Computed values

At the r²SCAN level, AcCuSSe (space group No. 14) shows a computed spin-orbit-corrected direct band-gap energy of 1.20 eV.
According to r²SCAN, Al2Pd8Sb (space group No. 12) has a mean interband ε″ (800–2500 nm) of 34.
According to r²SCAN, Ca2Ni2P (space group No. 15) has an imaginary part of the interband dielectric function at 0.5 eV of 38, an imaginary part of the interband dielectric function at 0.75 eV of 35, an imaginary part of the interband dielectric function at 1 eV of 17, an imaginary part of the interband dielectric function at 1.25 eV of 18, an imaginary part of the interband dielectric function at 1.5 eV of 15 and an imaginary part of the interband dielectric function at 2 eV of 15.
At the r2SCAN+U level, Ca3EuV4O12 (space group Pm) shows an E_f of -3.0 eV per atom.
According to r²SCAN, Ge2In2La (space group No. 164) has a CIELAB lightness L* of 78, a redness (a*) of -3, a yellowness (b*) of 2 and a metric chroma C*ab of 3.
According to r2SCAN+U, MgNi2O6W (space group No. 146) has an average QTAIM atomic volume of Mg of 4.7 Å³, an average QTAIM atomic volume of Ni of 8.9 Å³, an average QTAIM atomic volume of W of 8.5 Å³ and an average QTAIM atomic volume of O of 12.2 Å³.
According to HSE, Cl6Cs2LiMo (space group No. 166) has a largest sphere-integrated Mo moment magnitude of 2.11 μ_B.
At the r2SCAN+rVV10 shifted to the HSE06 gap level, I6TeTl2 (space group No. 14) shows a refractive index along the b axis at 589 nm of 3.43, a principal refractive index at 589 nm (axis close to the bc-plane normal) of 3.46 and a n(589 nm) at 9° from c of 3.57.
At the r²SCAN level, Al3Pd7 (space group No. 12) shows an average QTAIM atomic volume of Pd of 17.9 Å³ and an average QTAIM atomic volume of Al of 6.2 Å³.
At the HSE level, Au4BiIn (space group No. 216) shows a computed SOC-corrected band gap of 0.00 eV.
According to r2SCAN+rVV10, EuSb2Zn2 (space group No. 164) has an average QTAIM atomic volume of Eu of 21.6 Å³, an average QTAIM atomic volume of Zn of 17.7 Å³ and an average QTAIM atomic volume of Sb of 36.2 Å³.
According to r²SCAN, Ir6Sc5Sn (space group No. 71) has a tin electric field gradient (Vzz) of 1.12 ×10²¹ V/m² and a ηQ(Sn) of 0.33.
According to r²SCAN, FePt9Zr2 (space group No. 123) has a net magnetization of 0.0 μB per atom.
According to r²SCAN, Cs8Au5At (space group I-4) has a (ρλ)_max (worst transport axis) of 88.5 ×10⁻¹⁶ Ω m².
At the HSE level, As2HgK2Na2 (space group No. 166) shows a computed direct band gap of 1.35 eV, a computed SOC-corrected band gap of 1.26 eV and a computed spin-orbit-corrected direct band-gap energy of 1.26 eV.
At the r2SCAN+rVV10 level, Ni2PtBi6 (space group P-31m) shows an unscreened Drude plasma frequency ħω_p of 4.00 eV, a minimum unscreened ħω_p over polarizations of 3.67 eV, a lowest plasmon frequency of 13.52 eV, a plasmonic FOM (−Re ε/Im ε) at 633 nm of 0.43, a solar absorptance αs (opaque) of 30 % and a light transmittance τv of a 10 nm layer of 13 %.